When the V$_{\mathrm{O}}$–V$_{\mathrm{Ga}}$ pair in InGaZnO$_4$ (IGZO) in P2/m, #10 (ordered cation arrangement, O site bonded to 2 Ga and 2 Zn at 1.99 Å on average, net magnetization 1 μB (q = 0), 0 μB (q = -1)) is calculated with r²SCAN, the total mass-weighted distortion ΔQ (0/-1) is 1.18 amu^½ Å and the maximum atomic displacement between charge states 0 and -1 is 0.07 Å.
We ran B2GP-PLYP-D3(BJ)//ωB97X-D3(BJ) on gaseous FeF2(CO)2 (name: dicarbonyldifluoroiron) (remark: not checked against measurements) and found that its vertical IE is 9.41 eV and its electron affinity at the fixed neutral geometry is 0.33 eV.
When the reaction Ti(CH3CH(CH3)O)4(g) + 27/11 Al(CH3)3(g) → TiAl(s) + 16/11 Al(CH3CH(CH3)O)(CH3)2(g) + 28/11 CH3CHCH2(g) + 7/11 CH3CCH(g) + 28/11 CO(g) + 147/22 H2(g) is calculated with ωB97M-V with measured sublimation enthalpies and rev-vdW-DF2's formation energy of the solid (remark: this method missed its lab check), the enthalpy of reaction at 298 K is 8.90 eV.
We ran PBEsol on site-exchange disorder in NiAl (nickel monoaluminide) in Pm$\bar{3}$m, #221 (chemical long-range order 0.00 on a scale from 0 for random to 1 for ordered) (remark: the lattice partly rebuilt itself on relaxing; a cell changed shape, which a film might not allow) and found that its RMS atomic displacement from lattice sites is 0.69 Å and its largest principal strain against the perfect crystal at equal volume (in any cell, uncertain by up to 2 points) is 10.8 %.
When the SH⁺ + AlCl₂ + 2e⁻ fragmentation channel of gas-phase AlCl₂(SH) under electron impact is calculated with CCSD(T)//ωB97X-D3(BJ) (remark: not checked against measurements), the thermochemical threshold E$_{th}$(0 K) is 14.35 eV.
We ran r²SCAN on a free-standing 1.1 nm thick (111) film of Rh in Fm-3m (5 atomic layers, with 8 Cl atoms/nm² adsorbed in an ordered layer on the top face, 300 K, current along [10-1]) (remark: not checked against measurements; the adsorbed atoms are so close that they probably repel and overlap) and found that its width-normalised Sharvin conductance G$_{Sh}$/W is 21.5 G₀/nm, its conductance per unit cross-section in the ballistic limit is 1.52 ×10¹⁵ S/m², its ballistic conductance per area normalized to the bulk value is 0.657 and its fraction of bulk conductivity at the same constant scattering time is 0.439.
When the O$_{\mathrm{i}}$–Hf$_{\mathrm{Zr}}$ pair in baddeleyite (zirconia) (charge +2, C1 symmetry, local vibrational mode: the only one) is calculated with HSE06 at r2SCAN's lattice (remark: its lab check passed, but had no case like this; may lie within the host's longitudinal optical band), the harmonic frequency is 954 1/cm.
When (3-aminopropyl)triethoxysilane adsorbed on Si(100)-(2×1), with one H on each dimer atom (associative (non-dissociative) adsorption at 0.42 nm⁻²) is calculated with r2SCAN+rVV10, the surface deformation energy is 0.02 eV, the deformation energy of the adsorbate is 0.01 eV, the adsorbate-slab interaction energy, excluding deformation energies is -0.67 eV and the E$_c$^nl contribution to E$_{ads}$ is -0.42 eV.
When Ag$_{\mathrm{C}}$ in 3C-silicon carbide in F$\bar{4}$3m, #216 (+3 charge state, 1 × 10²⁰ defects per cm³, excluding phonon scattering by free carriers) is calculated with HSE06 (partly with r2SCAN force constants) + T-matrix and Boltzmann transport (remark: the same calculation in r2SCAN missed its lab check on dopants that give free carriers; from a small supercell, whose images affect the defect strongly), the average mass-only phonon-defect scattering rate at 2 THz is 0.97 ns⁻¹, the average mass-only phonon-defect scattering rate at 3 THz is 7.6 ns⁻¹, the average mass-only phonon-defect scattering rate at 4 THz is 51 ns⁻¹, the average mass-only phonon-defect scattering rate at 6 THz is 340 ns⁻¹, the average mass-only phonon-defect scattering rate at 8 THz is 88 ns⁻¹ and the average mass-only phonon-defect scattering rate at 12 THz is 70 ns⁻¹.
We ran r²SCAN on a free-standing 1.68 nm thick (10-10) film of MoP in P-6m2 (12 atomic layers, unlike faces with the top one P-terminated) (remark: this method missed its lab check on elements' work functions) and found that its work function Φ averaged over both faces is 4.75 eV.
When the V$_{\mathrm{Si}}$–V$_{\mathrm{O}}$ pair in hafnon (hafnium silicate) (charge -3, spin 1/2, about Cs symmetry, nucleus: O with 2 Hf at 1.92 to 1.98 Å, 4.51 Å from the atom with the most spin) is calculated with PBEsol on HSE06 geometries, the ¹⁷O A$_{iso}$ is -4.02 MHz, the ¹⁷O dipolar hyperfine coupling T (A∥ = a$_{iso}$ + 2T) is -2.98 MHz, the ¹⁷O quadrupole coupling constant is 1.52 MHz and the integrated spin magnetization in the atom's Voronoi volume is 0.040 electrons.
When diffusion of the W self-interstitial along the (112)[1-10] symmetric tilt grain boundary in C11b WSi2 is calculated with PBEsol (remark: not checked against measurements), the defect segregation energy with respect to bulk WSi$_2$ (negative = bound) is -6.65 eV.
We ran HSE06 on r2SCAN geometries on a Zn atom (bonded to 4 O; 3.89 Å from the defect) at interstitial H (charge -1; as H on metal; nearest metals In at 1.8 Å, In at 2.0 Å, Ga at 2.8 Å, Zn at 3.3 Å and Zn at 3.4 Å) in a-InGaZnO (In:Ga:Zn = 4:2:3) (remark: such values missed their lab check; a learned potential made the glass; usually not the lowest form at this charge; includes a lasting rearrangement of the glass) and found that its ⁶⁷Zn quadrupole coupling constant (C_Q) is -26.5 MHz.
When the IDB* inversion domain boundary on (10$\bar{1}$0) in AlN (aluminum nitride) in P6$_3$mc, #186 (ε$_{xx}$ = ε$_{yy}$ = +2%, with x and y in the plane) is calculated with r²SCAN (remark: not checked against measurements), the planar fault energy is 170 mJ/m².
We ran ωB97M(2)//PBE0-D3(BJ) on the gas-phase reaction Rh(hfac)(chd) + NH3 → Rh(NH2)(chd) + Hhfac (chd: 1,3-cyclohexadiene, hfac: hexafluoroacetylacetonato) (remark: not checked against measurements) and found that its heat of reaction at 298 K (ΔH, negative if exothermic) is 169.5 kJ mol⁻¹.
When an isolated system of two neutral oxygen atoms (lowest of the calculated electronic states) is calculated with scalar-relativistic r2SCAN, the HOMO energy at 0.07 Å is -7.82 eV, the HOMO energy at 0.1 Å is -7.39 eV, the HOMO energy at 0.125 Å is -7.19 eV, the HOMO energy at 0.15 Å is -6.64 eV, the HOMO energy at 0.2 Å is -6.00 eV and the HOMO energy at 0.25 Å is -5.76 eV.
When Rh_Mo defect in a free-standing 2H-MoSe$_2$ monolayer is calculated with rev-vdW-DF2, the equilibrium charge state at midgap is 0.00 e.
When shear displacement by [100] across the (010) plane in PdGe (palladium monogermanide) in Pnma, #62 (interplanar spacing at the slip plane 1.78 Å, lattice parameters b < a < c) is calculated with PBEsol on r2SCAN geometries (remark: not checked against measurements), the unstable stacking fault energy γ$_{usf}$ with relaxation only normal to the slip plane is 1317 mJ/m².
When the recoil ejection of CuBr from the surface of Br-modified Cu(111) (1.5 Br nm⁻² added to the bare surface) (kick along the outward normal to the group CuBr as a whole with ligands that it shared with its neighbours, which has 9 Cu-Cu and 2 Br-Cu bonds to the surface and whose Cu lies 2.02 Å below the highest atom, 0.66 nm² cell at 0 K, one trajectory after a recoil of 5.29 eV) is calculated with r2SCAN molecular dynamics, the magnetic moment summed over the atomic spheres of the CuBr at 217.18 fs is 0.00 μB and the magnetic moment summed over the atomic spheres of the CuBr at 282.95 fs is 0.00 μB.
We ran HSE06 on Co on In's site in bixbyite In2O3 in Ia-3 (charge 0, spin 2, on the In site with 6 O at a mean 2.18 Å, about S6 symmetry, nucleus: In with 6 O at 2.13 to 2.24 Å, 3.81 Å from the atom with the most spin, mean of 6 alike) (remark: the sign means little, as η is near 1) and found that its quadrupolar coupling constant C$_Q$ of ¹¹⁵In is 115 MHz and its asymmetry parameter of the electric-field-gradient (EFG) tensor is 0.93.
When oxygen-deficient Pb-doped rutile TiO$_2$ (1 Ti-site Pb and 1 O vacancy in 8 f.u.) (lowest-energy arrangement identified, zero stress, space group Cm (No. 8), axes of the ideal rutile cell with a ≤ b) is calculated with r2SCAN+rVV10 (remark: this method missed its lab check; the rutile cell is partly reconstructed; the cell is polar, so this may be a frozen ferroelectric's response; undoped rutile TiO2 comes out much too soft), the polar soft-mode frequency ω$_{SM}$ along a is 130 1/cm, the soft-mode frequency along the b axis is 130 1/cm, the soft phonon frequency for polarization along c is 159 1/cm, the relative contribution of the soft mode to the lattice dielectric constant along a is 0.15, the ratio of the soft-mode dielectric strength to the ionic permittivity along b is 0.15 and the fraction of the c-axis ionic permittivity due to the soft mode is 0.50.
We ran r2SCAN+rVV10//rev-vdW-DF2 on HCHO adsorbed on Al-terminated θ-CuAl2(001) (remark: the same calculation in rev-vdW-DF2 missed its lab check on binding energies) and found that its Gibbs adsorption energy within the harmonic approximation at 200 °C and 10 Pa is -1.50 eV, its Gibbs adsorption energy within the harmonic approximation at 300 °C and 10 Pa is -1.23 eV and its Gibbs adsorption energy within the harmonic approximation at 400 °C and 10 Pa is -0.97 eV.
When gaseous RuCpCl⁺ (doublet, cation of: chloro(cyclopentadienyl)ruthenium) is calculated with ωB97X-D3(BJ), the distance between the central Ru atom and a coordinating C atom is 2.128 Å, the Ru–Cl distance is 2.152 Å and the chlorine–ruthenium–cyclopentadienyl angle is 180 °.
When a freestanding 0.9-nm-thick (010)-oriented thin film of TiSi$_2$ (titanium disilicide) in Cmcm, #63 (atomic layers: 6, termination: Si on Ti (both faces), unrelaxed first interlayer spacing: 1.99 Å, temperature: 300 K, current direction: [001]) is calculated with RPBE on rescaled r2SCAN geometries (remark: not checked against measurements), the width-normalised Sharvin conductance G$_{Sh}$/W is 9.22 G₀/nm, the conductance per unit cross-section in the ballistic limit is 0.785 ×10¹⁵ S/m², the ballistic conductance per area normalized to the bulk value is 2.15 and the fraction of bulk conductivity at the same constant scattering time is 1.81.